Computed values

ωB97M-V/SMD//B3LYP-D4 predicts that the first intermediate in the aqueous oxidation of the Ge-Ge bond of Ge(OH)3-GeH3 (a cluster model of germanium) by peracetic acid with HF (3 further explicit waters, etchant at 1 mol/L, its parts already together, multistep oxidation; at this point: adduct) has a Ge–Ge(leaving group) Wiberg bond index of 0.91, a net atomic charge of the germanium centre from intrinsic atomic orbitals of 1.36 e, an IAO charge on the leaving Ge of 0.28 e and a Ge–F Wiberg index for the newly created bond of 0.47.
ωB97M-V/SMD//B3LYP-D4 gives the first intermediate in the aqueous cleavage of the Ge-Ge bond of GeH(GeH3)(OH)-GeH3 (a cluster model of germanium) by NH2O⁻ (3 further explicit waters, etchant at 1 mol/L, associative path; at this point: adduct) a Ge–Ge(leaving group) Wiberg bond index of 0.95, a net atomic charge of the germanium centre from intrinsic atomic orbitals of 0.59 e and an IAO charge on the leaving Ge of 0.22 e.
ωB97M-V/SMD//B3LYP-D4 gives the first transition state in the aqueous cleavage of the Ge-Ge bond of Ge(GeH3)(OH)2-GeH3 (a cluster model of germanium) by HF (1 further explicit water, etchant at 1 mol/L, direct path with no adduct; at this point: Ge-F forms, Ge-Ge breaks and H transfer) a Ge–Ge(leaving group) Wiberg bond index of 0.29, a net atomic charge of the germanium centre from intrinsic atomic orbitals of 1.28 e, an IAO charge on the leaving Ge of -0.24 e and a Wiberg bond order of the Ge–F bond being formed of 0.48.